DFT results

Q: What does r2SCAN+U give for Ba3NiO4 (R-3)?
A: The mass per unit volume is 5.99 g/cm3 and the E_hull (compound itself excluded from the hull) is 30 meV per atom.